Computed values

| Formula | Space group | Case | Functional | Atomic volume [Å³/atom] |
|---|---|---|---|---|
| Al3B4P5As2 | Imm2, no. 44 | - | PET-OMAD-S (machine-learned potential) | 16 |
| Ca2TeF2 | P-3m1, no. 164 | -1% (11-20) biaxial strain | LDA | 19 |
| TiTa2NiAl8 | Fmmm, no. 69 | Fmmm ordering, 80% unlike pairs | r²SCAN | 15 |
| Ga5Al3TeSe7 | P3m1, no. 156 | 6 GPa | rev-vdW-DF2 | 22 |
| Cu7Tl | Fm-3m, no. 225 | - | r2SCAN+SOC | 13 |
| Ag2CaSiS4 | Pmn21, no. 31 | -1.5% (001) biaxial strain | PBEsol | 22 |
| Sn2Ge2SSe3 | I4/mmm, no. 139 | 2 GPa | r²SCAN | 23 |
| BaHfP2 | R-3m, no. 166 | - | r²SCAN | 25 |
| Nb2CoZn | P4/mmm, no. 123 | - | r2SCAN+rVV10 | 15 |
| Pb4CdTe5 | C2/m, no. 12 | 3 GPa | PBEsol | 30 |
| In5C3N | P63mc, no. 186 | - | PBEsol | 17 |
| Cu5Co7 | P3m1, no. 156 | - | PBEsol | 11 |